Computed values

Ca2LaNi (space group #38) / r2SCAN / DOS(EF): 0.78 per eV per atom
La6MgY (space group #123) / r2SCAN / logarithmic derivative of the magnetic moment with respect to volume: 2.64 / bulk modulus of elasticity: 25.2 GPa
Al3PdSn2Y3 (space group #189) / r2SCAN / unscreened intraband plasma energy: 3.23 eV / minimum Drude plasma frequency over polarization directions: 2.71 eV / lowest plasmon excitation energy: 14.17 eV / opaque-surface solar absorptance α_sol: 48 % / light transmittance τv of a 10 nm layer: 23 % / hyperbolic bandwidth: 0.00 eV
Au5Ga2Sn2 (space group C2/m) / r2SCAN / real part of the dielectric function at 633 nm: -18 / absorptive part ε2 of the complex permittivity for 633 nm light: 20
Nb5S2Se2 (space group #12) / r2SCAN / elastic stiffness constant C46: 0.9 GPa
AsLi2NPu (space group #140) / r2SCAN / n-type DOS effective mass: 1.3 m₀ / conduction band effective density of states Nc at room temperature: 3.6e+19 cm⁻³ / E(next same-spin CB) − E(lowest CB): 0.25 eV / valence-band hole effective mass: 0.69 m₀ / effective hole mass for density of states calculations: 1.9 m₀ / 300 K effective density of valence-band states NV: 6.6e+19 cm⁻³
As2HfO8Sr (space group #147) / r2SCAN / n-type DOS effective mass: 0.56 m₀ / conduction band effective density of states Nc at room temperature: 1.1e+19 cm⁻³ / energy separation to the next conduction band: 0.39 eV / valence-band hole effective mass: 4.3 m₀ / effective hole mass for density of states calculations: 5.2 m₀ / 300 K effective density of valence-band states NV: 3e+20 cm⁻³
RbNa2LaBr6 (space group R3) / r2SCAN+rVV10 / size of the La NMR quadrupolar coupling CQ: 3.78 MHz / highest nuclear quadrupole resonance frequency of lanthanum: 0.810 MHz
Ir2Si2Tb (space group #139) / r2SCAN / spectral reflectance R(λ) at 450 nm: 44 % / spectral reflectance R(λ) at 550 nm: 45 % / spectral reflectance R(λ) at 633 nm: 51 % / spectral reflectance R(λ) at 650 nm: 52 %
AlS4Y5 (space group #87) / r2SCAN / Y–S nearest-neighbor distance: 2.79 Å / Y–Al nearest-neighbor distance: 2.81 Å
BrCl6RuTl (space group #1) / r2SCAN+rVV10 / abs(m_spin) on Ru (SOC): 1.23 μ_B
Na2Co(SeO4)2·2H2O (space group P-1) / r2SCAN+U shifted to the HSE06 gap / refractive index extrapolated to infinite wavelength: 1.69 / ε∞: 2.84 / refractive index n (λ = 589 nm): 1.71 / long-wavelength birefringence: 0.023 / birefringence at 589 nm: 0.021 / reciprocal dispersive power: 47
AuMgSc2 (space group #123) / r2SCAN / size of the Mg NMR quadrupolar coupling CQ: 5.13 MHz / highest nuclear quadrupole resonance frequency of magnesium: 1.54 MHz
La2Pd5Ga3 (space group Ibam) / r2SCAN / hyperbolic bandwidth: 0.00 eV / ⟨ε2^inter⟩ (800–2500 nm): 42
C14H12Br2O6Zn (space group #15) / r2SCAN+rVV10 / volume: 10.8 A^3/atom
Sc8CuAg2 (space group C2/m) / r2SCAN / volume: 21.7 A^3/atom
Ir2Pt (space group Immm) / r2SCAN / DOS at EF with SOC: 1.18 per eV per atom / cohesion energy calculated with SO coupling: 5.90 eV per atom
KLiNp2Cl8 (space group P-1) / r2SCAN+rVV10 / abs(m_spin) on Np (SOC): 3.53 μ_B / net spin moment with SOC: 7.76 μB per formula unit
BaMgO8V2Zn (space group #45) / r2SCAN / Bader partial charge averaged over Ba sites: 1.64 e / Bader partial charge averaged over Mg sites: 1.77 e / Bader partial charge averaged over Zn sites: 1.42 e / Bader partial charge averaged over V sites: 2.25 e / Bader partial charge averaged over O sites: -1.17 e
CaVSiO5 (space group C2/c) / HSE06 / calculated direct band gap: 2.42 eV
CuIr2Y2 (space group #71) / r2SCAN / average Bader volume per Y atom: 14.9 Å3 / average Bader volume per Ir atom: 25.8 Å3 / average Bader volume per Cu atom: 16.1 Å3
KNa3Pa2S6 (space group C2/m) / HSE06 / calculated energy band gap: 2.04 eV
H2INa3 (space group #71) / r2SCAN / me*: 0.48 m₀
Mn3Fe2V(PO4)6 (space group P1) / r2SCAN+U / electric field gradient (EFG) Vzz at vanadium nuclei: -10.2 ×10²¹ V/m² / ηQ(V): 0.40 / size of the V NMR quadrupolar coupling CQ: 12.9 MHz / highest nuclear quadrupole resonance frequency of vanadium: 2.72 MHz